Si₈C₂SnGe₅ (Fmm2, no. 42), [100]–[010] shear strain: +2.25% by HSE06 -> density of states within about 0.4 eV of the Fermi energy 0.046 states/eV per atom
La2N (P63mc) by PET-OMat-S (machine-learned potential) -> mean atomic volume 26.5 Å³ per atom
HfFeGe (P63/mmc) by rSCAN -> density of states within about 0.2 eV of the Fermi energy 1.053 states/eV per atom, spin polarization P close to the Fermi level -44.99 %, highest spin magnetic moment among all atomic sites 2.391 Bohr magnetons
IrPd₃ (Pm-3m, no. 221) by r2SCAN -> bulk modulus B 232 GPa
YSc₄InN₆ (P2/m, no. 10) by PET-MAD-S 1.6 (machine-learned potential) -> mean atomic volume 12.1 Å³ per atom
2H-strontium nickelate by revM06 -> calculated Eg 5.01 eV
magnesium orthogermanate (I4/mmm, no. 139) by MACE-MPA-0 (machine-learned potential) -> formation energy from the elements -2.07 eV per atom
BaYTi2O6 (P4/mmm) by MACE-MPA-0 (machine-learned potential) (remark: without LO-TO splitting) -> highest phonon wavenumber at q = 0 (without LO–TO splitting) 656 cm^-1
manganese tetraboride (Immm, no. 71), [001]–[100] shear strain: +4.5% by PBEsol+DMFT -> long-time d-shell moment in the paramagnet (maximum over sites) 0.456 Bohr magnetons, largest instantaneous d-electron local moment 1.802 Bohr magnetons, quasiparticle mass renormalisation 1.995
dicobalt boride (I4/mcm, no. 140), under 2.5 GPa by r2SCAN -> a 4.907 Å, lattice parameter c 4.244 Å, density ρ 8.363 g/cm3, mean NN distance 2.111 Å, minimum distance from Co to its nearest neighbors 2.111 Å, d_max from Co to its first coordination shell 2.691 Å [expt.: Co2B (CuAl2 type (C16), I4/mcm) at ambient pressure: a = 5.01, c = 4.21 Å; Co2B (tetragonal, I4/mcm) at ambient pressure: density 8.05 g/cm³]
Ti₂TaNbCo₄Al₄ (Cm, no. 8) by vdW-DF2 -> mean atomic volume 14.7 Å³ per atom
YTiCl₆ (Fm-3m, no. 225) by PBEsol -> density of states within about 0.2 eV of the Fermi energy 0.641 states/eV per atom, spin polarization P close to the Fermi level 99.86 %, highest spin magnetic moment among all atomic sites 0.817 Bohr magnetons
CsAlAsH (P3m1, no. 156), under biaxial strain of +2.4% in the (0001) plane by TM -> directional harmonic mean hole mass ⟨1/mh*⟩⁻¹ 1.272 m_e, total energy per atom referenced to zero strain 7.187 meV/atom, average of the two in-plane principal stresses (tension taken as positive) 1.985 GPa
C18H10F3NO6S4 (P-1), at 2 GPa by LDA -> electron effective mass m* 5.54 m_e
Rb6H4ClF (C2/m) by PBEsol -> formation energy from the elements -0.88 eV per atom
Nb5CoZn4 (P4/mmm) by PET-OMat-S (machine-learned potential) (remark: without LO-TO splitting) -> highest phonon wavenumber at q = 0 (without LO–TO splitting) 231 cm^-1